[HSE] GeSi₃ (P4̄m2), aluminum in an interstitial position, ordered alloy: d_min(Al–Si), q = +1 = 2.48 Å